Simulation summary

Experiment gives Bi2S3 (Pnma) a density of 7 g/cm³ and a cohesive energy of 1393.7 kJ/mol (298 K, enthalpy of atomisation at 298.15 K). r2SCAN+rVV10 gives Bi2S3 in R-3m a density ρ of 6.52 g cm⁻³, a ΔE vs. competing phases of 33 meV per atom and a cohesion energy of 3.29 eV per atom. r2SCAN gives SrIr₂O₆ (301) in Pnma a surface energy σ of 1.1 J m⁻². r2SCAN gives Sr₂LaTa₃O₁₁ in Imm2 a density ρ of 7.21 g cm⁻³, a ΔE vs. competing phases of 12 meV per atom and a cohesion energy of 7.05 eV per atom. r2SCAN gives Y2Ir2Ga in C2/c a modulus of rigidity (G) of 39 GPa and a Young's modulus of elasticity of 105 GPa. r2SCAN+rVV10 gives Co₂SbSe (112̄3) in P6̄m2 a vacuum work function of 4.7 eV. r2SCAN+rVV10 predicts that Ni₅AsTe₂ in I4/mmm has a heat of formation of -0.2 eV per atom. HSE06 gives Li2ZnSnTe4 in I-42m a calculated smallest direct band-gap energy E_g,dir of 1.39 eV. r2SCAN gives PrTiN₂ in Pmmn (remark: 4f moments left out) a magnetic moment per atom of 0.0 Bohr magnetons per atom. r2SCAN predicts that LaMg₆Ga₂ (112) in P4/mmm has a ΔE_ads of undissociated H₂ at the r²SCAN level of -0.14 eV. r2SCAN gives ordered In₀.₅Ga₀.₅N in Pmc2₁ a heat of formation of -0.3 eV per atom. vdW-DF-cx gives Ta₃Se₂ in I4/mmm a calculated electronic band gap of 0.0 eV. r2SCAN predicts that TlSe-type TlInS2 in I4/mcm has a modulus of rigidity (G) of 13 GPa and a Young's modulus of elasticity of 34 GPa.